DFT results

bare monoclinic HfO2(001), surface Hf atom (bonded to 6 O; 0.9 Å below the adsorbate-free surface's top heavy atom) beside reacted iPrOH (split into C3H7O (on Hf) and H (on O)), coverage 0.95 per nm²
functional: r2SCAN ΔSCF on r2SCAN+rVV10 geometries
remark: its lab check passed, but had no case like this; the surface is metastable, as it has a lower form; other products may be lower; less sure for a transition metal in a compound
XPS chemical shift of Hf 4f7/2 from the substrate component: 0.09 eV
Hf 4f7/2 CLS in the initial-state approximation, relative to the substrate peak: -0.09 eV
final-state component of the Hf 4f7/2 CLS (referenced to the substrate line): 0.18 eV